First-principles data

r2SCAN meta-GGA run on Ba2Au6ZnBi (space group C2/m) finished: plasma frequency = 3.38 eV, rms Fermi velocity = 5.97 ×10⁵ m/s, resistivity times mean free path = 28.4 ×10⁻¹⁶ Ω m², lowest plasma frequency = 2.01 eV, highest plasma frequency = 4.21 eV, resistivity times mean free path along best axis = 19.3 ×10⁻¹⁶ Ω m²
r2SCAN meta-GGA run on FeCo₃Ga₂ (space group P4/mmm) finished: plasma frequency = 4.60 eV, rms Fermi velocity = 5.29 ×10⁵ m/s, resistivity times mean free path = 13.4 ×10⁻¹⁶ Ω m², lowest plasma frequency = 3.44 eV, highest plasma frequency = 5.08 eV, resistivity times mean free path along best axis = 11.3 ×10⁻¹⁶ Ω m²
r2SCAN meta-GGA run on Ag₃Zn₃Ga (space group P1̄) finished: plasma frequency = 5.61 eV, rms Fermi velocity = 9.75 ×10⁵ m/s, resistivity times mean free path = 16.2 ×10⁻¹⁶ Ω m², lowest plasma frequency = 4.80 eV, highest plasma frequency = 6.21 eV, resistivity times mean free path along best axis = 14.1 ×10⁻¹⁶ Ω m²
r2SCAN meta-GGA run on MgFe₂Pt₉ (space group P4/mmm) finished: plasma frequency = 3.81 eV, rms Fermi velocity = 3.43 ×10⁵ m/s, resistivity times mean free path = 12.9 ×10⁻¹⁶ Ω m², lowest plasma frequency = 2.41 eV, highest plasma frequency = 4.35 eV, resistivity times mean free path along best axis = 10.1 ×10⁻¹⁶ Ω m²
r2SCAN meta-GGA run on AlB (space group R3m) finished: plasma frequency = 8.44 eV, rms Fermi velocity = 13.5 ×10⁵ m/s, resistivity times mean free path = 9.59 ×10⁻¹⁶ Ω m², lowest plasma frequency = 7.98 eV, highest plasma frequency = 9.28 eV, resistivity times mean free path along best axis = 7.95 ×10⁻¹⁶ Ω m²
r2SCAN meta-GGA run on Zr₂Cr₄Co₃C₃ (space group C2/c) finished: plasma frequency = 1.77 eV, rms Fermi velocity = 1.56 ×10⁵ m/s, resistivity times mean free path = 27.5 ×10⁻¹⁶ Ω m², lowest plasma frequency = 1.31 eV, highest plasma frequency = 2.01 eV, resistivity times mean free path along best axis = 22.2 ×10⁻¹⁶ Ω m²
r2SCAN meta-GGA run on Mn₃Rh (space group Immm) finished: plasma frequency = 3.77 eV, rms Fermi velocity = 3.73 ×10⁵ m/s, resistivity times mean free path = 14.4 ×10⁻¹⁶ Ω m², lowest plasma frequency = 2.81 eV, highest plasma frequency = 5.02 eV, resistivity times mean free path along best axis = 7.34 ×10⁻¹⁶ Ω m²
r2SCAN meta-GGA run on Zr2Rh2Ge (space group C2/c) finished: plasma frequency = 2.53 eV, rms Fermi velocity = 2.72 ×10⁵ m/s, resistivity times mean free path = 22.7 ×10⁻¹⁶ Ω m², lowest plasma frequency = 2.16 eV, highest plasma frequency = 3.10 eV, resistivity times mean free path along best axis = 15.8 ×10⁻¹⁶ Ω m²
r2SCAN+rVV10 run on Sc₃SnTe₂ (space group C2/m) finished: plasma frequency = 3.49 eV, rms Fermi velocity = 5.63 ×10⁵ m/s, resistivity times mean free path = 23.1 ×10⁻¹⁶ Ω m², lowest plasma frequency = 3.35 eV, highest plasma frequency = 3.56 eV, resistivity times mean free path along best axis = 22.1 ×10⁻¹⁶ Ω m²
r2SCAN meta-GGA run on MgRhSn (space group F-43m) finished: plasma frequency = 6.93 eV, rms Fermi velocity = 8.24 ×10⁵ m/s, resistivity times mean free path = 8.96 ×10⁻¹⁶ Ω m²
r2SCAN meta-GGA run on Ni5Pt7 (space group Pmm2) finished: plasma frequency = 5.29 eV, rms Fermi velocity = 4.98 ×10⁵ m/s, resistivity times mean free path = 10.5 ×10⁻¹⁶ Ω m², lowest plasma frequency = 3.89 eV, highest plasma frequency = 6.80 eV, resistivity times mean free path along best axis = 6.35 ×10⁻¹⁶ Ω m²
r2SCAN meta-GGA run on Sr₂NiZn₇ (space group P4̄m2) finished: plasma frequency = 5.21 eV, rms Fermi velocity = 6.25 ×10⁵ m/s, resistivity times mean free path = 12.0 ×10⁻¹⁶ Ω m², lowest plasma frequency = 3.76 eV, highest plasma frequency = 5.80 eV, resistivity times mean free path along best axis = 9.53 ×10⁻¹⁶ Ω m²